First-principles data

r2SCAN meta-GGA gives intermetallic WRu2Co (space group P4/mmm) a phonon-limited in-plane resistivity ρab at 300 K of 11.99 μΩ cm, a ρph(300 K) along c of 15.08 μΩ cm, an electron-phonon mass enhancement parameter λ of 0.398 and an electron mean free path λ (300 K) of 7.340 nm. DFT (PBEsol) gives intermetallic Nb3Mo3Al2 (space group R32) (remark: doubtful) a phonon-limited in-plane resistivity ρab at 300 K of 102.0 μΩ cm, a ρph(300 K) along c of 104.0 μΩ cm, an electron-phonon mass enhancement parameter λ of 0.829 and an electron mean free path λ (300 K) of 1.480 nm. DFT (PBEsol) predicts that SrCuSi (space group P-6m2) (on the lattice of SrGaSi) has a phonon-limited in-plane resistivity ρab at 300 K of 16.25 μΩ cm, a ρph(300 K) along c of 104.9 μΩ cm, an electron-phonon mass enhancement parameter λ of 0.405 and an electron mean free path λ (300 K) of 6.477 nm. r2SCAN meta-GGA gives intermetallic Nb2TaMo2 (space group I4/mmm) a phonon-limited in-plane resistivity ρab at 300 K of 7.681 μΩ cm, a ρph(300 K) along c of 10.22 μΩ cm, an electron-phonon mass enhancement parameter λ of 0.455 and an electron mean free path λ (300 K) of 8.568 nm. r2SCAN meta-GGA predicts that Hf2CS (space group R-3m) has a phonon-limited in-plane resistivity ρab at 300 K of 25.06 μΩ cm, a ρph(300 K) along c of 165.4 μΩ cm, an electron-phonon mass enhancement parameter λ of 0.380 and an electron mean free path λ (300 K) of 8.479 nm. r2SCAN meta-GGA gives Ta3TiN2 (tantalum titanium nitride) (space group P3m1) a phonon-limited in-plane resistivity ρab at 300 K of 27.76 μΩ cm, a ρph(300 K) along c of 15.15 μΩ cm, an electron-phonon mass enhancement parameter λ of 0.523 and an electron mean free path λ (300 K) of 5.625 nm. DFT (PBEsol) predicts that Mg2Si (space group P4/nmm) has a phonon-limited in-plane resistivity ρab at 300 K of 25.41 μΩ cm, a ρph(300 K) along c of 58.39 μΩ cm, an electron-phonon mass enhancement parameter λ of 0.528 and an electron mean free path λ (300 K) of 6.281 nm. DFT (PBEsol) gives Ta2W3CN4 (space group P-6m2) (on the lattice of Ta2Nb3CN4) a phonon-limited in-plane resistivity ρab at 300 K of 114.9 μΩ cm, a ρph(300 K) along c of 242.8 μΩ cm, an electron-phonon mass enhancement parameter λ of 1.509 and an electron mean free path λ (300 K) of 1.570 nm. r2SCAN meta-GGA gives Ta4ON (space group I-4m2) a phonon-limited in-plane resistivity ρab at 300 K of 21.59 μΩ cm, a ρph(300 K) along c of 28.03 μΩ cm, an electron-phonon mass enhancement parameter λ of 0.534 and an electron mean free path λ (300 K) of 5.911 nm. r2SCAN meta-GGA predicts that TiMoNi2Zn2 (space group P-3m1) has a phonon-limited in-plane resistivity ρab at 300 K of 27.41 μΩ cm, a ρph(300 K) along c of 28.82 μΩ cm, an electron-phonon mass enhancement parameter λ of 0.226 and an electron mean free path λ (300 K) of 7.504 nm. DFT (PBEsol) gives TiNb2WN4 (titanium niobium tungsten nitride) (space group P3m1) (remark: doubtful) a phonon-limited in-plane resistivity ρab at 300 K of 43.91 μΩ cm, a ρph(300 K) along c of 778.1 μΩ cm, an electron-phonon mass enhancement parameter λ of 0.467 and an electron mean free path λ (300 K) of 6.506 nm. r2SCAN meta-GGA predicts that MgPd4Zn2Ga (space group P4/mmm) has a phonon-limited in-plane resistivity ρab at 300 K of 7.433 μΩ cm, a ρph(300 K) along c of 4.169 μΩ cm, an electron-phonon mass enhancement parameter λ of 0.226 and an electron mean free path λ (300 K) of 22.37 nm. DFT (PBEsol) predicts that CaPd2PSi (space group I4mm) (in the CaPd2PAs lattice) has a phonon-limited in-plane resistivity ρab at 300 K of 41.85 μΩ cm, a ρph(300 K) along c of 18.33 μΩ cm, an electron-phonon mass enhancement parameter λ of 0.496 and an electron mean free path λ (300 K) of 5.727 nm. r2SCAN meta-GGA gives Zr2CSn (space group R-3m) a phonon-limited in-plane resistivity ρab at 300 K of 20.06 μΩ cm, a ρph(300 K) along c of 62.33 μΩ cm, an electron-phonon mass enhancement parameter λ of 0.551 and an electron mean free path λ (300 K) of 5.296 nm. r2SCAN meta-GGA predicts that TiCu2Ga (space group P4/mmm) has a phonon-limited in-plane resistivity ρab at 300 K of 37.71 μΩ cm, a ρph(300 K) along c of 17.39 μΩ cm, an electron-phonon mass enhancement parameter λ of 0.568 and an electron mean free path λ (300 K) of 3.050 nm. DFT (PBEsol) predicts that MoW3 (space group P4/mmm) has a phonon-limited in-plane resistivity ρab at 300 K of 5.812 μΩ cm, a ρph(300 K) along c of 6.035 μΩ cm, an electron-phonon mass enhancement parameter λ of 0.310 and an electron mean free path λ (300 K) of 15.22 nm.